Calculated properties

When the Al–W complex (AlHf–WHf) in baddeleyite-type HfO2 (charge -2, spin 3/2, about C1 symmetry, nucleus: O with 2 Hf at 2.04 to 2.13 Å and 1 W at 2.16 Å, 2.16 Å from the atom with the most spin) is calculated with r2SCAN on HSE06 geometries, the quadrupole coupling eQVzz/h of ¹⁷O is -2.28 MHz and the net spin on the atom (in its Voronoi cell) is 0.071 electrons.
When the Cl–Y complex (ClO–YAl) in corundum (Al2O3) (charge 0, spin 1/2, about C1 symmetry, nucleus: O with 3 Al at 1.83 to 1.97 Å and 1 Y at 2.35 Å, 2.35 Å from the atom with the most spin) is calculated with r2SCAN on HSE06 geometries (remark: this charge is never the stable one), the quadrupole coupling eQVzz/h of ¹⁷O is 2.77 MHz and the net spin on the atom (in its Voronoi cell) is 0.036 electrons.